First-principles data

1. wurtzite GaN (space group P63mc), Ca on Ga's site next to P on N's site, charge 0, spin 1/2, about C3v symmetry, nucleus: N with 3 Ga at 1.88 to 1.91 Å and 1 Ca at 2.18 Å, 3.56 Å from the atom with the most spin, mean of 3 alike: r2SCAN on HSE06 geometries (remark: in a test radical the isotropic part was over 25% off the all-electron value) isotropic ¹⁴N hyperfine coupling a 1.41 MHz, axial ¹⁴N hyperfine coupling b (A∥ = a + 2b) 1.17 MHz